an isolated pair of neutral Nb and Xe atoms, lowest electronic state found, the interaction energy over the bare nuclei's repulsion
functional: scalar-relativistic r²SCAN
remark: not checked against measurements
screening function at an interatomic distance of 0.35 Å: 0.0935
screening function at an interatomic distance of 0.4 Å: 0.0735
screening function at an interatomic distance of 0.45 Å: 0.0595
screening function at an interatomic distance of 0.5 Å: 0.0492
screening function at an interatomic distance of 0.6 Å: 0.0341
screening function at an interatomic distance of 0.7 Å: 0.0232

pristine Cu(111), reaction Hf(NMe2)4 → C8H23HfN4* + H* (by C-H scission; Hf(NMe2)4 = tetrakis(dimethylamido)hafnium) at a full inhibitor layer of pyridine (bound by pyridine → C5H4N* + ½ H2; 4.7 per nm²), less one molecule per cell,, lateral cell area 1.48 nm², under 10 Pa of gas
functional: transition-state theory on rev-vdW-DF2//r²SCAN+rVV10
remark: not checked against measurements; a product has no bond to the surface, and might desorb; from a constrained structure, not a true saddle; with estimated vibrations
log10 of the rate constant of the reverse reaction in s⁻¹ at 250 °C: 11.8

gaseous ZnEt(SH)⁺, doublet, cation of: ethyl(sulfanyl)zinc
functional: ωB97X-D3(BJ)
q$_{Hirshfeld}$(Zn): 0.65 e
Hirshfeld charge of the ethyl ligand: 0.38 e
SH group Hirshfeld charge: -0.03 e
integrated spin density on the Zn atom (Hirshfeld partitioning): 0.15
Hirshfeld spin pop. on Et: 0.72
Hirshfeld spin population on the sulfanyl ligand: 0.13

gas-phase reaction TaF4(OSiMe3) → TaF4 + OSiMe3
functional: a collision-limit estimate on ωB97M(2)//PBE0-D3(BJ)
remark: not checked against measurements
log₁₀ of the upper-bound high-pressure-limit rate coefficient in s⁻¹ at 200 °C: -39.7
log₁₀ of the upper-bound high-pressure-limit rate coefficient in s⁻¹ at 300 °C: -29.4
log₁₀ of the upper-bound high-pressure-limit rate coefficient in s⁻¹ at 400 °C: -22.2

otherwise hydrogen-terminated Si(110) surface, band of the rock of AsH2 bonded to Si (mixed with the bend of SiH bonded to three Si; one mode per cell) at the reacting site after the step AsH3(g) → AsH2* + H* (at two bonded surface atoms (bare Si and bare Si)), lateral cell size 1.3 nm²
functional: DFT-PBEsol
remark: not checked against measurements; the product may have lower forms
surface-normal component of the infrared intensity per cell: 0.0 km/mol

amorphous multicomponent oxide with In, Ga and Zn cations in a mole ratio of 5:1:3, Zn atom (bonded to 4 O; 2.42 Å from the defect) at interstitial H (charge +1; as a hydroxyl; nearest metals Zn at 2.4 Å, In at 2.7 Å, In at 2.9 Å, In at 2.9 Å and In at 2.9 Å)
functional: DFT-r2SCAN
remark: such values missed their lab check; a learned potential made the glass; includes a lasting rearrangement of the glass
zinc-67 quadrupolar coupling C_Q: -16.6 MHz
asymmetry parameter of the nuclear quadrupole interaction: 0.83

the aqueous conversion of C4H5O4⁻ (singlet, protonated at carboxyl O) to C4H5O4⁻ (singlet, closed by a hydrogen bond from an acidic OH to another of its oxygens, protonated at carboxyl O), ligand, in any protonation state: succinate
functional: LC-ωPBE-D3(BJ)/SMD//B3LYP-D4 with no outer waters
remark: not checked against measurements
standard Gibbs free energy change at 25 °C: -21.0 kJ/mol

β-ZrF$_{4}$ (100) surface, ligand transfer F* + GeCl4 → Cl* + GeFCl3, which hands Cl to a top Zr atom (originally bonded to 6 F), lateral cell area of 1.54 nm²
functional: transition-state theory on ωB97M-V//r²SCAN+rVV10
remark: r2SCAN+rVV10 missed its lab check on barriers; the products lie above the transition state
base-10 logarithm of the forward rate per unoccupied site in s⁻¹, from the gas at 1 Torr, 150 °C: -2.6
base-10 logarithm of the forward rate per unoccupied site in s⁻¹, from the gas at 1 Torr, 250 °C: -2.1
base-10 logarithm of the forward rate per unoccupied site in s⁻¹, from the gas at 1 Torr, 350 °C: -1.7
log10 of the unimolecular rate constant in s⁻¹ at 150 °C, adsorbed state to transition state: 2.7
log10 of the unimolecular rate constant in s⁻¹ at 250 °C, adsorbed state to transition state: 4.4
log10 of the unimolecular rate constant in s⁻¹ at 350 °C, adsorbed state to transition state: 5.5

Ti (P6$_{3}$/mmc), P randomly substituted for Ti, 3.1 for every 100 atomic sites of the perfect crystal
functional: LDA on PBEsol geometries
electronic density of states at the Fermi energy, N(E$_{F}$): 1.0 states/(eV atom)

β-Si$_{3}$N$_{4}$ (P6$_{3}$/m), phosphorus–boron complex (P$_\text{Si}$–B$_\text{Si}$), spin-1/2 center with charge -1 and roughly C1 symmetry
functional: PBEsol on HSE06 geometries
remark: this charge is never the stable one
N↑ − N↓ summed over all B atoms: 0.05 electrons
N↑ − N↓ summed over all N atoms: 0.38 electrons
N↑ − N↓ summed over all P atoms: 0.33 electrons
N↑ − N↓ summed over all Si atoms: 0.24 electrons

beta-Ga$_{2}$O$_{3}$, nickel incorporated on the gallium sublattice (Ni$_\text{Ga}$), most favourable atomic arrangement for each defect charge
functional: DD-r²SCAN
remark: not checked against measurements
acceptor ionization energy (-/0): 2.15 eV
pressure coefficient of the energy separation from the VBM up to the (0/-1) level: 31 meV/GPa
pressure derivative of the (0/-1) level depth below the conduction-band minimum: 14 meV/GPa

gas-phase reaction Te(NiPr2)2 → TeH(NiPr2) + iPrN=CMe2
functional: ωB97M-V//PBE0-D3(BJ)
remark: not checked against measurements
reaction enthalpy at 298 K: 43.5 kJ/mol
ΔG$_{rxn}$ at 298 K and 1 bar: -19 kJ/mol
ΔG$_{rxn}$ at 500 K and 1 bar: -63 kJ/mol
ΔG$_{rxn}$ at 700 K and 1 bar: -107 kJ/mol

gas-phase dissociative ionization e⁻ + MoO2(acac) → MoO(acac)⁺ + O + 2 e⁻, acac: acetylacetonato
functional: B2GP-PLYP-D3(BJ)//ωB97X-D3(BJ)
remark: not checked against measurements
thermochemical threshold E$_{th}$(0 K): 13.14 eV

slab model of the orthorhombic Pca21 Hf$_{0.5}$Zr$_{0.5}$O$_{2}$ (100) surface (free-standing, 6 cation layers), polar axis c, Hf and Zr in alternate planes, 1×2 cell, bare, doped with 1 Si for Hf per 51 Å² cell, dopants in the middle layers
functional: one-shot HSE06 on r²SCAN+rVV10 orbitals and geometries
remark: not checked against measurements; includes the doped film's leaving its phase; the k-mesh can miss a band edge
ionisation energy (face with the higher vacuum level before doping): 8.33 eV
ionisation energy (face with the lower vacuum level before doping): 8.18 eV
electron affinity (face with the higher vacuum level before doping): 3.08 eV
electron affinity (face with the lower vacuum level before doping): 2.93 eV
computed band gap (counting any surface states): 5.26 eV

interstitial H in non-crystalline In-Zn oxide of metal ratio In:Zn = 5:1, q = -1, H–In = 1.81 and 2.13 Å, nearest O at 2.38 Å from H
functional: DFT-r2SCAN
remark: a learned potential made the glass; this method's wavenumbers just missed their lab check
highest harmonic vibrational frequency of H: 1574 1/cm
Bader charge of H: -0.45 e

amorphous InGaZnO4 of low density (4.75 g/cm³), O atom (bonded to 2 In and 1 Zn; 3.70 Å from the defect) at interstitial H (charge -1; as a hydroxyl; nearest metals Ga at 2.4 Å, Zn at 2.6 Å, In at 2.8 Å, Zn at 3.3 Å and Zn at 3.4 Å)
functional: DFT-r2SCAN
remark: not checked against measurements; a learned potential made the glass; metals trap two of the electrons, and in HSE06 such forms are almost never as stable as charge +1; includes a lasting rearrangement of the glass; without the cell's charged background, about 0.2 eV higher per unit of positive charge; with the core hole its sign may differ
initial-state oxygen 1s core-electron binding energy minus its mean value in the film without defects: -0.77 eV
initial-state O 1s core-level binding energy shift relative to the same atom in the defect-free structure: -0.43 eV